Computed values

With PBEsol, we obtain for Au substituting for Sn in Ca2SnO4 (Pbam) (1 in 4) a net spin moment of the cell of 1 μB and a largest spin moment on one atom of 0.318 μB. With PBEsol, we obtain for monoclinic SrAgCrTe3 (#11) an elastic Debye temperature of 191.6 K. With r2SCAN, we obtain for HfTa2Ge2 (P4/mbm) a volume of 17 Å³/atom. Calculations on a neutral scandium-site vacancy (V(Sc)) (14-fold site) in trigonal Sc6PtSn2 (#157) (simulation box of 27 atoms) with HSE06 yield a density of states within about 0.4 eV of the Fermi level of 0.785 states/eV per atom. Calculations on a neutral sulfur-site vacancy (V(S)) (site 2 of 3) in orthorhombic ordered MoS1.5Se0.5 (#26) (24-atom host supercell, chemical potentials taken from the elemental phases) with LDA yield a formation energy of 3.5 eV. Calculations on CaMnFeSi2 (I-4m2) with HSE06 (remark: doubtful: the cell isn't fully relaxed) yield a density of states within about 0.4 eV of the Fermi level of 0.371 states/eV per atom, a spin polarisation near the Fermi level of -11.35 %, a shear modulus (Hill average) of 52.96 GPa, a Young's modulus (Hill average) of 127.8 GPa, an elastic constant C11 of 132.2 GPa and an elastic constant C12 of 34.37 GPa. Calculations on F substituting for S (site 2 of 3) in V5S8 (C2/m) (1 in 16) with PBEsol (remark: doubtful: the moment doesn't fit the electron count, so bands are partly filled on this k-mesh) yield a density of states within about 0.4 eV of the Fermi level of 0.625 states/eV per atom, a spin polarisation near the Fermi level of 20.06 %, a net spin moment of the cell of 4.435 μB and a largest spin moment on one atom of 1.443 μB. Calculations on Sc3RuRh2Ga3 (P-62m) with PBEsol yield a lowest optical phonon at the zone centre (negative if imaginary) of 65.72 cm⁻¹. With HSE06, we obtain for the hexagonal Sc2Fe3Si(10-10) surface (#194) (film thickness 8.5 Å) a density of states within about 0.2 eV of the Fermi level of 0.346 states/eV per atom, a spin polarisation near the Fermi level of 2.91 % and a largest spin moment on one atom of 2.929 μB. With r2SCAN, we obtain for silver-site palladium (Pd(Ag)) in rhombohedral LaAu4AgGa2 (#166) (1 out of 4) a lattice constant a of 4.448 Å, a lattice constant c of 27.97 Å, a mean distance from the doped site to its 8 nearest neighbours of 2.791 Å and a change in volume per atom of -0.669 %. With OFR2, we obtain for tetragonal Co2Pt3Ni (#123) a density of states within about 0.4 eV of the Fermi level of 1.149 states/eV per atom, a spin polarisation near the Fermi level of -43.93 % and a largest spin moment on one atom of 1.933 μB. With r2SCAN, we obtain for the (10-10) surface of VAl5 (P6322) (4.2 Å film) a work function of 4.1 eV. Calculations on the (100) surface of Cr2MnZnF8 (C2/m) (6.8 Å film) with MACE-MPA-0 (machine-learned potential) (remark: not the ground state) yield a surface energy of 0.4 J/m2. Calculations on tetragonal Ca4GeSe5 (#79) with r2SCAN yield a lattice constant a of 9.331 Å and a lattice constant c of 5.918 Å. Calculations on Ga5P2AsSb2 (Imm2) with MACE-MPA-0 (machine-learned potential) yield a formation energy of -0.3 eV/atom. With PBEsol, we obtain for a neutral oxygen-site vacancy (V(O)) (site 2 of 4) in monoclinic Pb2HfTiO6 (#8) (30-atom host supercell, chemical potentials taken from the elemental phases) a formation energy of 5.1 eV. With r2SCAN, we obtain for zirconium-site hafnium (Hf(Zr)) (site 2 of 2) in hexagonal Zr4GaC2P (#187) (x_Hf = 25%) a lattice constant a of 3.391 Å, a lattice constant c of 13.03 Å, a mean distance from the doped site to its 3 nearest neighbours of 2.289 Å and a change in volume per atom of -1.260 %. With r2SCAN, we obtain for the trigonal Hf2ZrSiC4(11-20) surface (#156) (film thickness 8.7 Å) a surface energy of 1.7 J/m2. With HSE06, we obtain for a (11-20)-oriented film of PdNi (thickness ≈ 8 Å, Ru substituted for the outermost Pd) a calculated band gap of 0.0 eV. Calculations on chromium-site iridium (Ir(Cr)) in B1 CrN (1 out of 16) with r2SCAN (remark: not the ground state) yield a lattice constant a of 4.196 Å, a mean distance from the doped site to its 6 nearest neighbours of 2.130 Å and a change in volume per atom of 1.013 %. Calculations on nitrogen-site carbon (C(N)) (site 1 of 2) in monoclinic ScZr5N6 (#12) (1 out of 18) with r2SCAN yield a lattice constant a of 5.608 Å, a lattice constant b of 9.720 Å, a lattice constant c of 5.601 Å, a mean distance from the doped site to its 6 nearest neighbours of 2.266 Å and a change in volume per atom of 0.511 %. Calculations on As substituting for Ge in CaPtGeSi2 (I4mm) (1 in 9) with r2SCAN yield a lattice constant a of 4.288 Å, a lattice constant c of 9.994 Å, a mean distance from the doped site to its 5 nearest neighbours of 2.604 Å and a change in volume per atom of 0.168 %. Calculations on a (110)-oriented film of Rh5Ni (roughly 8 Å in thickness, a {100} face of the cubic parent, outermost nickel substituted with palladium) with r2SCAN yield a work function of 5.1 eV. With HSE06, we obtain for Bi substituting for V in a sheet of VPdTe4 (1 in 6) a density of states within about 0.4 eV of the Fermi level of 0.215 states/eV per atom, a spin polarisation near the Fermi level of -18.06 %, a net spin moment of the cell of 3.99 μB and a largest spin moment on one atom of 1.486 μB.